First-principles data

compound	system	functional	remark	result
near-interface H interstitial in GeO2/Ge(111)	2.9 Å deep on the Ge side of interface 1, 1 Ge bonds for q = +1, 1 Ge bonds for q = -1, EF = E_VBM(Ge), μ from H2 molecules	HSE06	one site in one model; not checked against measurements	formation energy (q = 0) 1.19 eV; formation energy (q = -1) 1.52 eV
WO adsorbed on the Si-terminated (112) surface of tetragonal WSi2 precovered with Si at 16.9 nm⁻²	A = 1.24 nm²	optB88-vdW//rev-vdW-DF2	the same calculation in rev-vdW-DF2 missed its lab check on clean surfaces; the surface itself rearranges; the layer rearranges into a lower form than its reference	formation energy E_f with respect to solid tungsten and gaseous H2O and H2 -0.08 eV; adsorption energy relative to that on the clean surface (positive = destabilized) 0.43 eV
oxygen adatom on phosphorus-precovered rhodium (111) (6.0 × 10¹⁴ P atoms/cm²)	A = 1.01 nm²	RPBE//rev-vdW-DF2	the same calculation in rev-vdW-DF2 missed its lab check on clean surfaces	ΔEf [H2O(g)/H2(g) reference] 0.13 eV; adsorption energy relative to that on the clean surface (positive = destabilized) -0.48 eV
O_i near the a-Al2O3/a-SiO2 interface	4.7 Å from interface 1 inside amorphous Al2O3, coordinated by 2 Al + 1 O in the +1 charge state and by 3 Al in the -2 state, Fermi level at the a-Al2O3 valence-band maximum, isolated O2 molecule as reference	r2SCAN	one site in one model; includes a wider rearrangement of the stack; not checked against measurements	formation energy (q = 0) 0.38 eV
near-interfacial O_i defect in the SiO2-on-4H-SiC(11-20) structure	depth 0.0 Å in amorphous SiO2 measured from interface 1, bonds to 3 Si in the +2 charge state and to 2 Si in the -2 state, Fermi energy at the VBM of 4H-SiC, referenced to molecular O2	r2SCAN	one site in one model; not checked against measurements	formation energy (q = 0) -0.93 eV
CC(O)CHC(CF2)O on Al/Cu-terminated η2-CuAl(001) (axis setting b < c < a)	-	rev-vdW-DF2	this method missed its lab check	formation energy w.r.t. CH4(g) + H2O(g) + HF(g) + H2(g) 6.68 eV
near-interfacial N_i defect in a SiO2/Si3N4 stack	1.2 Å inside a-SiO2 from interface 1, coordinated by 1 N (q = +3) or 3 Si (q = -3), EF = EV of a-Si3N4, N2 molecule reference	HISS	one site in one model; its rebonding leaves an atom further out short of a bond; not converged with the cell's size; not checked against measurements	formation energy (q = +3) 1.62 eV; formation energy (q = +2) 0.97 eV
near-interface O interstitial in HfO2/Si(001)	8.0 Å into the Si from interface 2, the lower (001) face of Si against HfO2, bonded to 2 Si at charge 0, Fermi level at the VBM of Si, against O2 molecules	HSE06	one site in one model; not converged with the cell's size; not checked against measurements	formation energy (q = 0) -2.75 eV
adsorbed HCOO on Me-amd-precovered (3.1 nm⁻²) Ru(0001)	1.59 nm² cell, Me-amd: N,N'-dimethylacetamidinate	optB88-vdW//rev-vdW-DF2	the same calculation in rev-vdW-DF2 missed its lab check on clean surfaces	formation energy E_f with respect to gaseous H2O, CH4 and H2 0.90 eV
O interstitial in amorphous InGaZnO4	at a site where it rests at charge 0 as a peroxide ion, with O bonded to Ga at 2.04 Å, Zn at 2.16 Å, In at 2.27 Å, and O bonded to Ga at 2.06 Å, Ga at 2.15 Å, In at 2.42 Å, Fermi level at the conduction band minimum, against ½O2	DD-PBE0	a learned potential made the glass; not checked against measurements, and a related check on crystals missed; one site in one model; includes a lasting rearrangement of the glass	defect formation energy, q = -2 -1.97 eV
substitutional Al on the Ga site near the interface of Al2O3 on GaN(0001)	6.1 Å into the GaN from interface 1, the Ga face, (0001), of GaN against Al2O3, at a site bonded to 4 N, Fermi level at the VBM of GaN, against fcc Al and α-Ga	r2SCAN	one site in one model; not checked against measurements	formation energy (q = 0) -1.92 eV
Ni(dmap) adsorbed on Al-terminated Ni2Al3(10-11)	dmap: 1-dimethylamino-2-propoxide	rev-vdW-DF2	this method missed its lab check	ΔE_form, energy zero set by solid Ni and CH4, H2O, NH3 and H2 gases 1.63 eV
interstitial H near the interface of SiO2 on Si(110)	4.4 Å into the amorphous SiO2 from interface 1, bonded to 1 O at charge +1, bonded to 1 Si at charge -1, Fermi level at the VBM of Si, against H2 molecules	HISS	one site in one model; its rebonding leaves an atom further out short of a bond; not checked against measurements	formation energy (q = -1) 2.15 eV
AlH3Br on the Al-terminated (110) surface of D0₂₃ ZrAl3	-	r2SCAN+rVV10//rev-vdW-DF2	the same calculation in rev-vdW-DF2 missed its lab check; some starts fell apart, so it may be short-lived	formation energy E_f with respect to solid aluminum and gaseous HBr and H2 -2.57 eV
adsorbed N atom on the (110) surface of Mo precovered with 1.7 C6H5C2H5 per nm²	1.75 nm² cell, PhEt: ethylbenzene	r2SCAN+rVV10//rev-vdW-DF2	the same calculation in rev-vdW-DF2 missed its lab check on clean surfaces; the search may have missed a lower arrangement of the layer	ΔEf [NH3(g)/H2(g) reference] -1.06 eV
Al(N(CH3)2)3Cl surface species on the (Al,Ru)-terminated RuAl(110) facet	-	rev-vdW-DF2	this method missed its lab check	ΔE_form, energy zero set by solid Al and CH4, NH3, HCl and H2 gases 0.92 eV